Calculated properties

Q: What does r2SCAN+rVV10 give for a loss peak (mostly the Si-H stretch of SiH bonded to three Si) in the infrared difference spectrum (after less before, reacting groups only, field normal to the surface, 20 cm-1 line width) of the step Si-H* + Hf(NEtMe)4 → Si-Hf(NEtMe)3* + HNEtMe on (111) face of silicon with one hydrogen atom chemisorbed on each outermost atom (in-plane cell area of 1.2 nm²) (remark: the product may have lower forms)?
A: The harmonic wavenumber is 2149 cm-1.